{"compound": "LaAc2P3", "space_group": "Immm, no. 71", "method": "r2SCAN+rVV10", "computed band gap [eV]": 0.24}